First-principles data

HSE gives a near-interfacial V_Ge center in a GeO₂-on-Ge(001) stack (in Ge, 3.5 Å from interface 1, site coordinated by 4 Ge, EF at the Ge VBM, chemical potential referenced to Ge) (remark: one site in one model; a nearby site is lower; a lower state of another sort isn't counted; not converged with the cell's size; not checked against measurements) a defect formation energy E_f for q = 0 of 3.28 eV and a defect formation energy E_f for q = -1 of 3.22 eV.